Simulation summary

HSE predicts that Zn3In (No. 194) has a calculated E_g of 0.0 eV.
evGW0@PBEsol gives ScMg3AlO6 (No. 160) a calculated E_g of 5.8 eV.
HSE gives LaPdGaAl (No. 160) a calculated E_g of 0.0 eV.
HSE predicts that chalcopyrite CdGeP2 (I-42d) (-1% biaxial strain in the (001) plane) has a calculated E_g of 1.8 eV. As measured, unstrained CdGeP2 (I-42d) has a band gap of 1.8 eV.
GW (G0W0@r2SCAN) gives Li3BrI2 (No. 139) a calculated E_g of 6.4 eV.
GGA-PBEsol gives Y2CdCu3 (No. 99) a calculated E_g of 0.0 eV.
r2SCANh gives CaTiIrIn (F-43m) a calculated E_g of 1.3 eV.
HSEsol gives MgCdZnO3 (Cm) a calculated E_g of 2.3 eV.
GW (G0W0@HSE06) gives Cs2Cd2BrCl5 (No. 8) (on the lattice of Cs2Pb2BrCl5) a calculated E_g of 5.2 eV.
OFR2 gives Ca2InSn (P4/mmm) a calculated E_g of 0.0 eV.
HSE gives SnPb3S2Se2 (No. 8) (remark: doubtful: the cells may differ in a second way, such as a distortion that only some of them made, so their differences needn't come from the stated change) a calculated E_g of 0.7 eV.
DD-RSH-CAM gives ZrSi5N8 (No. 166) (on the lattice of ZrGe5N8) a calculated E_g of 2.5 eV.